Computed values

An ordered monolayer of the carboxylic acid C5H10O2 (R-COOH → RCOO* + H*, R = butyl, H* on a surface anion) on bare monoclinic HfO2(-111) was studied in rev-vdW-DF2 (remark: this kind of calculation missed its lab check), where its packing density with the lowest energy per molecule (out of 2.29 and 4.58) equals 2.29 molecules/nm².
An ordered monolayer of the carboxylic acid C12H24O2 (R-COOH → RCOO* + ½ H2, R = undecyl) on clean Cu(100) was studied in optB88-vdW on rev-vdW-DF2 geometries (remark: this kind of calculation missed its lab check), where its packing density with the lowest energy per molecule (out of 3.94, 4.51 and 5.26) equals 5.26 molecules/nm².